Simulation summary

Calculations on Ni(iPr-dad)2 adsorbed on Al/Ni-terminated NiAl(110) precovered with 1.8 CH3CH(CH2)CH3 per nm² (1.64 nm² cell, iPr-dad: 1,4-diisopropyl-1,4-diazabutadiene) with rev-vdW-DF2 yield a maximum C–C bond distance in the adsorbate of 1.53 Å, a length of the longest Ni-N bond within the adsorbed species of 1.89 Å and a length of the longest C-N bond within the adsorbed species of 1.47 Å.
Calculations on Ti(HCl)CpNCl2 adsorbed on N/Ti-terminated TiN(100) with rev-vdW-DF2 (remark: some starts fell apart, so it may be short-lived) yield a maximum C–C bond distance in the adsorbate of 1.47 Å, an intra-adsorbate Ti–H bond length of 2.04 Å, a length of the longest Ti-Cl bond within the adsorbed species of 2.92 Å, an intra-adsorbate Cl–H bond length of 1.31 Å and an intra-adsorbate Ti–N bond length of 1.76 Å.
With rev-vdW-DF2, we obtain for Co(EtCp)2 adsorbed on Co/Si-terminated CoSi2(110) a maximum C–C bond distance in the adsorbate of 1.54 Å and a length of the longest Co-C bond within the adsorbed species of 2.07 Å.